DFT results

4H-SiC with a nitrided SiO₂ dielectric on its polar faces, Si atom (bonded to 3 O at 1.61 to 1.63 Å and 1 Si at 2.36 Å; 1.4 Å from the defect's centre; 3.5 Å into the amorphous SiO2 from the interface at the C face (000-1) of 4H-SiC) at an O vacancy (charge 0; 3.4 Å into the amorphous SiO2 from the interface at the C face (000-1) of 4H-SiC) in a stack by hybrid DFT (HSE06) (remark: one small model of the interface) → IAO atomic charge of silicon in the electronic ground state 1.42 e
Al₂O₃/Si(001) interface, Si atom (bonded to 1 O at 1.63 Å and 3 Si at 2.35 to 2.43 Å; 3.5 Å from the defect's centre; 0.7 Å into the Si from the interface) at an O vacancy with added 2 H (charge +2; 1.0 Å into the amorphous Al2O3 from the interface) in a stack by hybrid DFT (HSE06) (remark: one small model of the interface; includes a wider rearrangement of the stack; the passivant doesn't stay bonded at the defect) → IAO atomic charge of silicon in the electronic ground state 0.58 e